Calculated properties

HfTaIn4 (space group P4/mmm), (001) plane strained biaxially by -2%
functional: GGA-PBEsol
lowest q = 0 optical phonon frequency ν_opt (minus sign if imaginary): 62.39 1/cm

Ta5Pt (space group Cmmm), same cell size and shape as V5Pt
functional: HSE
lowest q = 0 optical phonon frequency ν_opt (minus sign if imaginary): 125.9 1/cm

SrHgSn (space group P63mc), -2% uniaxial strain along [0001]
functional: HSE
lowest q = 0 optical phonon frequency ν_opt (minus sign if imaginary): 52.68 1/cm

Ba2MgS2Br2 (space group I4/mmm), -1% biaxial strain in the (100) plane
functional: r²SCAN
lowest q = 0 optical phonon frequency ν_opt (minus sign if imaginary): 54.33 1/cm
mean electronic dielectric constant ε∞: 3.989
mean long-wavelength refractive index: 1.997

SrHfV2O8 (space group P-3m1)
functional: PET-MAD-S 1.6 (machine-learned potential)
lowest q = 0 optical phonon frequency ν_opt (minus sign if imaginary): -50.16 1/cm

TiZrMo2Si2 (space group I4mm)
functional: MACE-MPA-0 (machine-learned potential)
lowest q = 0 optical phonon frequency ν_opt (minus sign if imaginary): 115.1 1/cm

Zr2ZnIn (space group Pmmm)
functional: HSE
lowest q = 0 optical phonon frequency ν_opt (minus sign if imaginary): 115.3 1/cm

KB2TaO6 (space group R-3)
functional: SevenNet-l3i5 (machine-learned potential)
lowest q = 0 optical phonon frequency ν_opt (minus sign if imaginary): 100.4 1/cm

ScInZr2O4 (space group Cmmm)
functional: GGA-PBEsol
lowest q = 0 optical phonon frequency ν_opt (minus sign if imaginary): -111.8 1/cm

Sn2Pt2S7Te (space group Cm)
functional: PET-MAD-S 1.6 (machine-learned potential)
lowest q = 0 optical phonon frequency ν_opt (minus sign if imaginary): 70.42 1/cm

Rb2TlKH4 (space group Cmmm), same cell size and shape as CsRb2KH4
functional: BEEF-vdW
lowest q = 0 optical phonon frequency ν_opt (minus sign if imaginary): -169.1 1/cm

Sr2Ag2Al (space group Immm)
functional: HSE12s
lowest q = 0 optical phonon frequency ν_opt (minus sign if imaginary): 74.74 1/cm